Calculated properties

[mBEEF] CoRhAs2 (Pmn21): atomic volume = 14.0 Å^3/atom
[HSE06] 8H-ZnS (P63mc), +2.4% biaxial strain in the (11-20) plane: lattice constant a = 3.887 Å, unit-cell edge length c = 25.66 Å, crystallographic density D_x = 3.937 g/cc, nearest-neighbor distance averaged over all atoms = 2.364 Å, shortest Zn–neighbor distance in the first coordination shell = 2.363 Å, d_max from Zn to its first coordination shell = 2.389 Å; vs expt.: unstrained ZnS (8H, P63mc): a = 3.82, c = 24.96 Å; unstrained ZnS (α, P63mc): density = 3.98 g/cm³ (300 K)
[rVV10] C12H12N2O2 (#2), at 3 GPa: calculated direct band gap = 1.038 eV
[HSE12] C4H16B5NO11 (#1), +1.5% biaxial strain in the (001) plane: m_e* = 0.73 m0
[PBE0@PBE] BaSrZr2O6 (Imm2), +1% uniaxial strain along [100]: calculated direct band gap = 6.102 eV
[PET-OMat-S (machine-learned potential)] BiCsSSe (#160), +0.8% biaxial strain in the (0001) plane: atomic volume = 33.4 Å^3/atom
[SCAN+rVV10] Cu4ScCa2Ge3 (#115): formation energy from the elements = -0.46 eV/atom
[r²SCAN] VMoTaO6 (P42nm) (remark: not the ground state; doubtful): formation energy from the elements = -2.56 eV/atom
[GGA-PBEsol] Ir3SiO8 (#71): formation energy from the elements = -1.28 eV/atom
[HSE06] Cu9Zn2Ge (P4/mmm): atomic volume = 12.6 Å^3/atom
[SCAN+rVV10] GdTaO4 (P2/c) (remark: doubtful: it includes the strain energy of another functional's geometry): formation energy from the elements = -3.57 eV/atom
[TASK] Os2PO5 (#141): DOS near E_F (about ±0.4 eV) = 0.088 states/eV per atom
[GGA-PBEsol] Pb7Fe7F34 (#12) (remark: not the ground state): formation energy from the elements = -2.22 eV/atom
[r²SCANh] C4H6N6S3 (#15): calculated direct band gap = 2.752 eV
[EAM (force field)] Pd8Fe (#139): C44 = 77.92 GPa, ν_H = 0.375, isotropic aggregate V_P = 4.817 km/s, v_t (polycrystal) = 2.155 km/s, θ_D from the mean sound velocity = 297.5 K
[HSE06] SrPbCr2O8 (I-4m2): atomic volume = 15.7 Å^3/atom
[GGA-PBEsol] Co2FeTi2 (#71), +2% uniaxial strain along [001]: d_max from Fe to its first coordination shell = 2.278 Å, average transverse strain = -0.556 %
[HSE06] Bi2Ni2LaMg (#164): calculated energy gap = 0.00 eV
[HSE06] CaNiSi2 (Cmcm): atomic volume = 16.6 Å^3/atom
[AM05] La2BaO2 (#139), +3% biaxial strain in the (110) plane (remark: doubtful: it relaxed to a cell whose proportions differ from the given one's by over 8%): DOS near E_F (about ±0.2 eV) = 1.054 states/eV per atom, total energy per atom referenced to zero strain = 8.690 meV atom⁻¹, half-trace of the in-plane stress tensor (compression negative) = 1.655 GPa
[GGA-PBEsol] RuMnGdGe2 (#119) (remark: not the ground state): formation energy from the elements = -0.60 eV/atom
[PET-OMat-S (machine-learned potential)] Cu5AgRu2 (#156), -3% uniaxial strain along [0001]: atomic volume = 13.0 Å^3/atom
[r²SCAN] AlB4As5 (#44): formation energy from the elements = -0.08 eV/atom
[r²SCAN] SiO2 (P6322), -2.4% uniaxial strain along [0001], other dimensions held: hole effective mass m_h* harmonically averaged over directions = 1.645 m0, total energy per atom referenced to zero strain = 7.681 meV atom⁻¹, uniaxial normal stress (compression negative) = -6.101 GPa
[TPSS] marcasite FeS2, +1.2% uniaxial strain along [010]: m_e* = 1.58 m0
[r²SCAN] Cu3Y3CdMg2 (#38), -1.5% biaxial strain in the (001) plane: DOS near E_F (about ±0.2 eV) = 0.743 states/eV per atom, total energy per atom referenced to zero strain = 3.373 meV atom⁻¹, half-trace of the in-plane stress tensor (compression negative) = -1.634 GPa
[GFN1-xTB (tight binding)] 36H-SiC (P3m1), +3% uniaxial strain along [0001]: m_e* = 0.76 m0; vs expt.: unstrained SiC (phase not stated): electron mass = 0.6 m_e (mean value)
[vdW-DF2] In2Al4As3Bi3 (#156): formation energy from the elements = -0.21 eV/atom
[MS2] MnIn3Mg2S8 (#166): formation energy from the elements = -0.94 eV/atom
[GGA-PBEsol] Cu3Ru2Y (#191): C33 = 313.9 GPa, C44 = 69.33 GPa, ν_H = 0.328, isotropic aggregate V_P = 5.284 km/s, v_t (polycrystal) = 2.676 km/s, θ_D from the mean sound velocity = 362.6 K
[TM] CoFe2 (#164), +1.2% biaxial strain in the (0001) plane: DOS near E_F (about ±0.2 eV) = 0.504 states/eV per atom, average electron speed at the Fermi level = 4.958 10⁵ m/s, near-E_F spin polarization = -38.16 %, max. atomic spin moment m_s = 2.553 μB
[DD-r²SCANH] CO (Pnma): calculated direct band gap = 12.23 eV